Calculated properties

When HfO$_{2}$:Se in the polar Pca21 orthorhombic phase, 6.25% anion-site substitution (variable-cell relaxation to zero stress, Hf$_{32}$O$_{60}$Se$_{4}$ supercell) is calculated with DFT-r2SCAN (remark: not checked against measurements), the orientationally averaged ε$_{∞}$ is 5.28.
We ran r2SCAN ΔSCF on r2SCAN+rVV10 geometries on a surface Ga atom (bonded to 3 As, and to Cl and Zr of the adsorbate; 0.6 Å below the adsorbate-free surface's top heavy atom) beside intact adsorbed ZrCl4 on pristine GaAs (110) facet (adsorbate coverage of 0.74 per nm²) (remark: its lab check passed, but had no case like this; its calibration, in a metal, may not carry over) and found that its Ga 2p3/2 binding energy (referenced to the vacuum level of the adsorbate-free surface, calibrated to one measured line) is 1122.11 eV.
When a defect pair of N at the O position and La at the Zr position (NO–LaZr) in m-ZrO$_{2}$ (charge +3, spin 1/2, on the O site with 3 Zr at a mean 2.09 Å, about C1 symmetry, nucleus: N with 2 O at 1.34 to 1.36 Å, 2 Zr at 2.54 to 2.58 Å and 1 La at 3.00 Å, part of the defect and with the most spin) is calculated with DFT-HSE06, the ¹⁴N principal hyperfine coupling constant (smallest in magnitude) is 0.86 MHz, the principal component of A(¹⁴N) with the second-largest magnitude is 2.48 MHz, the largest-magnitude principal value of the ¹⁴N hyperfine tensor is 124 MHz and the core contribution to A$_{iso}$(¹⁴N) is -40.4 MHz.
When acetic acid adsorbed on fluorinated hexagonal La2O3(0001), with 15.0 F per nm² (associative (non-dissociative) adsorption at 0.83 nm⁻²) is calculated with RPBE-D3//r2SCAN+rVV10 (remark: not checked against measurements; one of several forms of this termination; the surface is metastable, as it has a lower form), the E$_{ad}$ (negative values indicate attraction to the surface) is -0.87 eV.
When H loss from adsorbed SiH$_{3}$Cl to give SiH$_{2}$Cl* and H* on the Co/Si termination of CoSi(100) after preadsorption of 3.4 CH$_{2}$CHCH$_{2}$/nm² (simulation cell of 1.17 nm² in the surface plane) is calculated with harmonic transition-state theory on optB88-vdW//rev-vdW-DF2 (remark: the same calculation in rev-vdW-DF2 missed its lab check on clean surfaces' barriers; the layer rearranges into a higher form than its reference, and a lower one may exist; it may split as it lands), the log10 of the forward rate constant in s⁻¹ at 200 °C is 11.3, the log10 of the forward rate constant in s⁻¹ at 300 °C is 11.6 and the log10 of the forward rate constant in s⁻¹ at 400 °C is 11.8.
When the band of the symmetric Si-B stretch of BH2 bonded to two Si (one mode per cell) at the reacting site after the step B2H6(g) → BH3* + BH3(g) (at the two atoms of one dimer (bare Si and bare Si)) on 2×1-reconstructed (001) face of Si$_{0.25}$Ge$_{0.75}$ otherwise covered with hydrogen (lateral cell size 2.5 nm²) is calculated with DFT-PBEsol (remark: not checked against measurements; the product may have lower forms), the integrated IR absorption intensity per cell, polarised along the surface normal is 0.9 km/mol.
When intact adsorbed HfCl4 on adsorbate-free wurtzite-type ZnO(10-10) (adsorbate coverage of 0.75 per nm²) is calculated with r2SCAN on r2SCAN+rVV10 geometries, the adsorbate-induced VL shift vs. the surface before adsorption is 0.36 eV.
When Pb at the Si position (PbSi) in quartz (SiO$_{2}$) in P3$_{2}$21, no. 154 (charge -1, spin 1/2, about C1 symmetry, nucleus: O with 1 Si at 1.58 Å and 1 Pb at 2.13 Å, 2.13 Å from the atom with the most spin) is calculated with DFT-HSE06 (remark: the sign means little, as η is near 1), the ¹⁷O quadrupolar coupling constant C$_{Q}$ is 4.19 MHz and the quadrupolar asymmetry parameter η$_{Q}$ is 0.90.
We ran PBEsol on r2SCAN geometries on Si at the W position (SiW) in tetragonal W$_{2}$N in I4$_{1}$/amd, no. 141 (remark: not checked against measurements; the host's order may not be its lowest) and found that its dissolution energy of Si with elemental bulk Si and W as reference states is 0.12 eV.
We ran r2SCAN with a full core hole on a random O atom in amorphous In-Ga-Zn-O (In:Ga:Zn = 2:1:3) (no defects introduced) (remark: such values missed their lab check; a learned potential made the glass) and found that its center of gravity of the O K-edge absorption from 528 to 548 eV (mean of 56 sites, 1 eV broadening, energy scale calibrated to the measured ZnO peak) is 538.46 eV, its O K-edge XANES centroid energy (min. of 56 sites, range 528–548 eV, broadening 1 eV, calibrated to the expt. ZnO peak) is 537.80 eV, its O K-edge absorption centroid (528–548 eV, 1 eV broadening, calibrated to the measured ZnO peak, maximum over 56 sites) is 539.11 eV, its 1σ spread of the O K-edge absorption centroid over 56 sites is 0.28 eV, its centre of gravity of the oxygen K-edge absorption spectrum in the range 528–548 eV (broadened by 1 eV, calibrated to the experimental ZnO peak), mean for the 3 sites with 1 Ga and 2 Zn nearest neighbours is 538.68 eV and its centre of gravity of the oxygen K-edge absorption spectrum in the range 528–548 eV (broadened by 1 eV, calibrated to the experimental ZnO peak), mean for the 3 sites with 1 Ga and 3 Zn nearest neighbours is 538.42 eV.
When Rh(EtCp)(chd) adsorbed on Rh(111) precovered with 7.6 O per nm² (1.57 nm² cell, chd: 1,3-cyclohexadiene) is calculated with rev-vdW-DF2 (remark: the layer rearranges into a lower form than its reference; includes a transfer of charge that depends on the cell, and is probably overstated; the layer has a lower arrangement that the search missed; the search may have missed a lower arrangement of the layer), the net charge of the adsorbed species by Bader analysis is 0.59 e, the ΔΦ$_{ads}$ is -1.72 eV and the top harmonic vibrational frequency of the adsorbed species is 3154 1/cm.
We ran PBEsol on r2SCAN geometries on the model's only W atom bonded to eight W, two Al and one O in the electrode in a stack of W/a-Al$_{2}$O$_{3}$/W junction with (110)-oriented electrodes (remark: atoms' shifts narrowly missed their lab check; one small model of the interface; the stack has a lower, rebuilt form) and found that its initial-state ΔE$_{B}$(W 4f) relative to the mean E$_{B}$ inside the electrode is 0.21 eV.